Calculated properties

Ni2SnAs in Pmmn was studied in MACE-MPA-0 (machine-learned potential), where its cell volume per atom equals 15.9 Å3/atom.